β-Si3N4(0001) with 6.0 NH2 and 6.0 NH per nm², Ti atom (bonded to 4 I, and to N of the surface) of intact adsorbed TiI4, coverage 0.67 per nm²; r²SCAN ΔSCF on r²SCAN+rVV10 geometries (remark: its lab check passed, but had no case like this; its calibration, in a metal, may not carry over; a bond of the surface opens; less sure, as electrons probably drifted into a level that the hole pulls down; less sure for a transition metal in a compound); core-level Ti 2p3/2 binding energy (from the vacuum level of the adsorbate-free surface, calibrated to one measured line) 460.11 eV
K2Au3 (Immm), r2SCAN structure, axes a < b < c; r²SCAN; mean Fermi velocity 10.2 ×10⁵ m/s